Simulation summary

At the DFT-LDA level, Co3Ag2Ru3 (space group No. 156) (on the lattice of Co3Ag2Cu3) (remark: doubtful) shows a total magnetic moment per atom of 0.19 μB/atom. At the HISS level, MnAu4 (space group C2/m) (remark: not the ground state) shows a total magnetic moment per atom of 0.00 μB/atom. In the lab, MnAu4 (Ni4Mo type, I4/m) shows a saturation moment per atom of 0.83 μB (extrapolated to 0 K).